Simulation summary

Q: What does r2SCAN+rVV10 give for the reaction O-H* + Ge(OMe)4 → O-Ge(OMe)3* + MeOH (first ligand exchange) on low-cristobalite SiO2(101) carrying 4.9 single (Q³) SiOH groups per 100 Å² (simulation cell of area 1.63 nm²)?
A: The highest occupied level of the slab (after the step, with any gaseous product gone, relative to vacuum) is -7.29 eV, the lowest unoccupied level of the slab (after the step, with any gaseous product gone, relative to vacuum) is -1.24 eV and the change in the cell's outward dipole (after the step, with any gaseous product gone, from the surface before the step) is 0.60 e Å.